First-principles data

Q: What does PBEsol give for a sheet of Sb2S3 (-1.6% uniaxial strain along a shortest lattice vector)?
A: The EA is 4.11 eV.

Task: estimate the r2SCAN result for a 2D form of WSSe (remark: doubtful).
Answer: EA 4.18 eV

Q: What does HSEsol give for a 2D form of C₃NH₅Cl?
A: The EA is 2.07 eV.

Q: What does revTPSS give for a 2D form of Ge₂Bi₂Te₅?
A: The EA is 4.15 eV.